Calculations on ZrWMo<sub>2</sub>N<sub>4</sub> [P2/m, monoclinic] (-1.5% axial strain in the [010] direction) with r²SCAN yield a lattice parameter a of 5.027 angstrom, a length of lattice vector b of 2.881 angstrom, a unit-cell edge length c of 5.789 angstrom, a density ρ of 10.36 g/cm^3, an average distance from each atom to its closest neighbor of 2.180 angstrom and a minimum first-shell distance around Mo of 2.186 angstrom.
With GGA-PBEsol, we obtain for TiCoCuAl [P4mm, tetragonal] (-0.8% biaxial strain parallel to (001)) a calculated bandgap of 0.00 eV.